DFT results

compound; symmetry; system; theory; remark; result; lab value
GaInN2; No. 160; Sn-on-Ga substitution (Sn(Ga)), 1 in 7; LDA; -; theoretical gap between filled and empty levels 0.000 eV; -
anti-K2NiF4-type Sr4Sb2O; -; -; PBE; -; theoretical band gap 0.90 eV; -
B2 cobalt monoaluminide; -; (110) surface plane, 9.9 Å film; LDA; -; surface energy 2.54 J/m²; -
PtSnS4; -; nanosheet; rev-vdW-DF2; -; ionization energy 6.36 eV; -
Co3Pd2; -; (001) film, about 8 Å thick ({210} on the underlying cubic axes), with Ag for the outermost Pd; WC; -; magnetic moment 1.13 μB per atom; -
ZnBeSe2; No. 122; (110) surface plane, 5.8 Å film; PBEsol+D3(BJ); -; electron affinity 3.72 eV; -
monoclinic hafnium dioxide; -; (001) surface plane, 5.2 Å film; PBE; -; electron affinity 2.93 eV; HfO2 (phase not stated): electron affinity = 2.5 eV
YCaPS; No. 47; neutral S-site vacancy (V(S)), under -1.6% of biaxial strain in the (100) plane (on the ordered crystal's own axes), 32-atom cell, from the pure elements; PET-OMAD-S (machine-learned potential); -; formation energy 4.57 eV; -
Zn4MgS5; No. 44; -; r²SCAN; -; electron effective mass 0.21 electron masses; -
AgAlSSe; Cc; -; PBE+D3(BJ); -; theoretical smallest direct gap 1.445 eV; -
RuCo3; No. 194; (0001) surface plane, 6.0 Å film; r²SCAN; doubtful; work function 5.00 eV; -
Al6As2PSb3; P31m; -; PBEsol; -; formation energy -0.25 eV per atom; -
arsenic(III) selenide; No. 14; -; HSEsol; -; theoretical smallest direct gap 1.796 eV; As2Se3 (phase not stated): smallest direct gap = 2.0 eV (single crystal, 300 K, optical absorption)
BaZn2As2; -; (101) film, about 12 Å thick (on the ordered crystal's own axes); PBE; -; electron affinity 3.99 eV; -
Cd2SSe; No. 156; (11-20) surface plane, 8.6 Å film; PBE+D3(BJ); -; electron affinity 4.30 eV; -
boron monoarsenide; No. 156; nanosheet, 4 layers; rev-vdW-DF2; doubtful; ionization energy 4.98 eV; -